With DD-RSH-CAM, we obtain for a Ti substitutional on W (TiW) in 2H-WSe₂ (remark: this method missed its lab check) a lowest stable charge of -2 e.
With ωB97M-V without VV10//ωB97X-D3(BJ), we obtain for gaseous Nb(OMe)3 (name: trimethoxoniobium) a dipole moment of 0.04 D.
With scalar-relativistic Hartree-Fock, we obtain for a pair of neutral Nb and W atoms in vacuum (lowest electronic state found, head-on collision, by centre-of-mass energy) (remark: not checked against measurements) a distance of closest approach (at 300 eV) of 0.940 Å, a distance of closest approach (at 1000 eV) of 0.707 Å and a distance of closest approach (at 3000 eV) of 0.521 Å.
With r2SCAN-D4//ωB97X-D3(BJ), we obtain for the dipolar dissociation (DD) channel e⁻ + ReO₂F → O⁻ + [ReOF]⁺ + e⁻ (gas phase) (remark: not checked against measurements) a thermochemical threshold energy at 0 K of 14.69 eV.
With HSE, we obtain for Ni on Si's site in zinc-blende SiGe in F-43m (an ordered alloy, net spin 2 μB at charge 0 and 1 μB at charge -1) (remark: the same atoms are lower as another defect; the spin is unsure; such values missed their lab check) an emission width at 0 K (electron capture at charge 0) of 0.05 eV and an emission width at 0 K (hole capture at charge -1) of 0.09 eV.
With PBEsol on rescaled r2SCAN geometries, we obtain for interstitial O (Oᵢ) in Ni₃Al in Pm3̄m (most stable site, O next to 4 Ni and 2 Al, O taken from O2 gas) (remark: not checked against measurements; run without spin, though r2SCAN would give the crystal moments) a solution energy (without zero-point energy) of -0.40 eV and a solution energy (with zero-point energy from r2SCAN) of -0.37 eV.
With HISS, we obtain for Al-site In near the a-Al₂O₃/a-InGaZnO₄ interface (1.4 Å into the amorphous Al2O3 from interface 1, at a site bonded to 4 O) (remark: one site in one model; shallow levels aren't counted) a stable charge across the gap of amorphous InGaZnO4 of 0.00 e.
Calculations on La₃Ni₄Ga₂ in C2/m (r2SCAN structure, axes b < c < a) with HSE06 + Boltzmann transport with a constant mean free path (remark: the same calculation in r2SCAN missed its lab check) yield an apparent carrier density from the size of the mean Hall coefficient at 295 K of 2.76 ×10²² cm⁻³ and a Hall mobility at 295 K per nm of mean free path of 1.12 cm²/(V s).
With r²SCAN, we obtain for an Ir substitutional on Si (IrSi) in β-Si₃N₄ (net spin 2 μB at charge -1 and 1 μB at charge -2) (remark: the spin is unsure; this method missed its lab check) a transition level above valence band (-1/-2) of 3.38 eV and a transition level below conduction band (-1/-2) of 1.61 eV.
With HSE06 on r2SCAN geometries, we obtain for an O atom (bonded to 3 Ga; 3.52 Å from the defect) (the lower in coupling of 2 such) at an O vacancy (charge +2; the missing O was bonded to 3 Ga; nearest metals Ga at 1.9 Å, Ga at 2.0 Å, Ga at 2.1 Å, Ga at 2.7 Å and Ga at 2.9 Å) in amorphous Ga2O3 (remark: such values missed their lab check; a learned potential made the glass) a quadrupole coupling C_Q of ¹⁷O of 4.47 MHz.
Calculations on the gas-phase reaction Al(Me-amd)(C2H5)2 → Al(C2H5)2 + Me-amd (Me-amd: N,N'-dimethylacetamidinate) with RPBE//PBE0-D3(BJ) (remark: not checked against measurements) yield a reaction enthalpy at 298 K of 418.3 kJ/mol.
Calculations on gaseous GeEt4⁺ (doublet, cation of: tetraethylgermane) with ωB97X-D3(BJ) yield a zero-point energy of 7.104 eV.
With r2SCAN+rVV10//rev-vdW-DF2, we obtain for the surface step N(CH₃)₂* + O* → CH₃NCH₂* + OH* on the (0001) face of ruthenium (remark: the same calculation in rev-vdW-DF2 missed its lab check) an activation barrier from the separately adsorbed reactants of 1.44 eV.
Calculations on perovskite SrTiO₃ with 1 Ga substituting for Ti and 1 H interstitial per 8 formula units (lowest arrangement found, stress-free, space group Pm, pseudocubic axes a ≤ b ≤ c) with r2SCAN+rVV10 (remark: not checked against measurements; functionals disagree on whether it's polar; the cell is polar, so this may be a frozen ferroelectric's response; its symmetry isn't settled; omits the quantum motion that keeps real SrTiO3 non-polar; includes local shifts around the defects) yield an ionic polarization from formal charges of 9.9 μC/cm².
Calculations on the gas-phase dissociative electron attachment e⁻ + IrF2Cl2 → IrF2Cl⁻ + Cl with ωB97M-V//ωB97X-D3(BJ) (remark: not checked against measurements; a ground state's spin is unsure) yield a thermochemical threshold energy at 0 K of -0.79 eV.
Calculations on the (201) surface of TiN in Fm-3m (unreconstructed, vicinal to (100)) with RPBE on rescaled PBEsol geometries (remark: not checked against measurements) yield a surface energy of 1.71 J/m2.
With r²SCAN, we obtain for an O atom (bonded to 2 In and 2 Zn at 2.00 to 2.21 Å) in a-InGaZnO (In:Ga:Zn = 3:1:1) (defect-free, quenched sample 2) (remark: such values missed their lab check; a learned potential made the glass; the sign means little, as η is near 1) a quadrupole coupling C_Q of ¹⁷O of -2.13 MHz and a field-gradient asymmetry η of 0.91.
With transition-state theory on HSE06-D3(BJ)//r2SCAN+rVV10, we obtain for the reaction Ru(tmm)(CO)3 → Ru(tmm)(CO)2* + CO (Ru(tmm)(CO)3 = tricarbonyl(trimethylenemethane)ruthenium) at a full inhibitor layer of acetic acid (bound by AcOH + OH* → C2H3O2* + H2O; 3.9 per nm²) on a-Ta₂O₅ with a surface OH coverage of 4.7 per nm² (1.27 nm² cell, gas at 10 Pa) (remark: not checked against measurements; an unconfirmed saddle; one patch of a glass that a learned potential made; the reference layer relaxed to a lower form; the separated products may be too high; the slab has a lower form; with estimated vibrations) a log10 of the net rate per site in s⁻¹, ignoring competing reactions (150 °C) of -11.7, a log10 of the net rate per site in s⁻¹, ignoring competing reactions (250 °C) of -9.6 and a log10 of the net rate per site in s⁻¹, ignoring competing reactions (350 °C) of -8.1.
With rev-vdW-DF2//r2SCAN+rVV10, we obtain for initially unpassivated nickel (100) surface with nitrogen adsorbed to an areal density of 1.0 atoms/nm² (0.96 nm² cell) (remark: its electronic state is in doubt; r2SCAN+rVV10 missed its lab check on level shifts) a work function of 5.26 eV and a change in work function from the unmodified surface of 0.06 eV.
With optB88-vdW//rev-vdW-DF2, we obtain for *SiClCH₃ → *CH₃ + *SiCl on the Si-terminated (112) facet of tetragonal-phase MoSi₂ (remark: not checked against measurements; the surface itself rearranges) a reaction energy (each species adsorbed separately) of -0.02 eV.
Calculations on a free-standing (110) film of 18 cation layers cut from anatase (I41/amd) TiO2 (bare) with HSE06 on r2SCAN+rVV10 geometries (remark: not checked against measurements; the k-mesh can miss a band edge) yield an ionisation energy (mean of both faces) of 7.99 eV, an electron affinity (mean of both faces) of 4.24 eV and a computed band gap (counting any surface states) of 3.74 eV.
With r²SCAN, we obtain for thin melt-quenched TiN film on hcp Ru(101̄0) (layer of 43 atoms per nm², mean of 2 samples, cut with its top layer 0.78 Å above the next, 92 Å² surface cell) (remark: not checked against measurements; a learned potential made the layer; so thin a layer can crystallize, which makes the result depend on the cell; a lower electronic state was found but not used) a fraction of reflected electrons that keep their in-plane wavevector of 0.44 and a fraction of electrons reflected into another band of 0.57.
With PBEsol (partly with r2SCAN force constants) + T-matrix and Boltzmann transport, we obtain for an O substitutional on As (OAs) in zinc-blende AlAs (charge -1, O relaxed off the site, no free-carrier scattering, 1e20 defects/cm³) (remark: the same calculation in r2SCAN missed its lab check on dopants that give free carriers; the defect's scattering is probably a little low) a lattice thermal conductivity at 300 K (with only the defect's force-constant change) of 25.9 W/(m K).
With r2SCAN+rVV10, we obtain for H2O adsorbed on a full inhibitor layer of hexamethyldisilazane (bound by SiMe3(NHSiMe3) → Si2C6H18N* + ½ H2; 2.0 per nm²) on bare tungsten(110) (1.48 nm² cell) (remark: this method missed its lab check on layers' densities and losses; includes a rearrangement of the surface; some of the layer's molecules broke further as it was packed) a molecular adsorption energy (negative if bound) of -0.69 eV.
With HSE, we obtain for interstitial N (Nᵢ) in α-Al₂O₃ in R3̄c (charge 0, spin 1/2, about C1 symmetry, nucleus: Al with 6 O at 1.72 to 1.98 Å, 2.51 Å from the atom with the most spin) (remark: the isotropic part lacks core polarization) an isotropic ²⁷Al hyperfine coupling a of 12.6 MHz and an axial ²⁷Al hyperfine coupling b (A∥ = a + 2b) of 3.09 MHz.
Calculations on silicon (space group Fd-3m) substitutionally doped with nitrogen to 9.2×10²⁰ atoms/cm³ (1.85 atomic percent) (periodic array of neutral dopants, at the undoped r2SCAN lattice, a competing form, site symmetry -43m) with r²SCAN (remark: not checked against measurements) yield an energy relative to the preferred form with site symmetry 3m of 0.08 eV, a mean nearest-neighbor distance of N of 2.065 Å and a displacement of N from the lattice site of 0.00 Å.
Calculations on a Na substitutional on Ga (NaGa) in wurtzite GaN in P6₃mc (charge 0, spin 1, about Cs symmetry, nucleus: Ga with 4 N at 1.93 to 1.94 Å, 1.94 Å from the atom with the most spin, mean of 2 alike, the lower in isotropic coupling's size of 2 such) with HSE (remark: the isotropic part lacks core polarization) yield a principal ⁶⁹Ga hyperfine value (smallest in size) of -47.9 MHz, a principal ⁶⁹Ga hyperfine value (middle in size) of -49.0 MHz and a principal ⁶⁹Ga hyperfine value (largest in size) of -49.5 MHz.
Calculations on interstitial Co (Coᵢ) in cubic ZnTe with r2SCAN+rVV10 yield a distance from the Co atom to its nearest neighbour, Zn (charge +1) of 2.67 Å and a distance from the Co atom to its nearest neighbour, Zn (charge -2) of 2.33 Å.
Calculations on an O atom (bonded to 4 In; 3.99 Å from the defect) at an O vacancy (charge 0; the missing O was bonded to 4 In; nearest metals In at 2.0 Å, In at 2.1 Å, In at 2.3 Å, In at 2.4 Å and In at 3.5 Å) in In-Zn-O in the amorphous phase (In:Zn at. ratio 5:1) with r²SCAN (remark: not checked against measurements; a learned potential made the glass; it may ionize in a larger cell; with the core hole its sign may differ) yield an initial-state O 1s binding-energy shift (relative to its element's mean in the defect-free film) of 0.43 eV and an initial-state O 1s binding-energy shift (relative to the same atom without the defect) of -0.08 eV.
With harmonic transition-state theory on optB88-vdW//rev-vdW-DF2, we obtain for AlClI₃* dissociation to AlClI₂* + I* on the CoAl(110) surface exposing both Al and Co (remark: the same calculation in rev-vdW-DF2 missed its lab check on barriers; the saddle is mainly another motion than the bond's breaking) a log10 of the forward rate constant in s⁻¹ (200 °C) of 11.4, a log10 of the forward rate constant in s⁻¹ (300 °C) of 11.5 and a log10 of the forward rate constant in s⁻¹ (400 °C) of 11.7.
With scalar-relativistic Hartree-Fock, we obtain for a pair of neutral Mg and Pd atoms in vacuum (lowest electronic state found, head-on collision, by centre-of-mass energy) (remark: not checked against measurements) a distance of closest approach (at 1 eV) of 1.911 Å, a distance of closest approach (at 3 eV) of 1.738 Å, a distance of closest approach (at 10 eV) of 1.495 Å, a distance of closest approach (at 30 eV) of 1.255 Å, a distance of closest approach (at 100 eV) of 0.988 Å and a distance of closest approach (at 300 eV) of 0.741 Å.
Calculations on a near-interface V_O at the 4H-SiC(0001)/Al₂O₃ interface (0.5 Å into the amorphous Al2O3 from interface 2, the C face, (000-1), of 4H-SiC against Al2O3, at a site bonded to 1 Al + 1 C) with HSE (remark: one site in one model; a metastable level; includes a wider rearrangement of the stack; the carrier is trapped on other atoms nearby; not converged with the cell's size; this method missed its lab check; includes rebonding) yield a mass-weighted displacement ΔQ between the charge states (0/-1) of 13.0 amu^½ Å.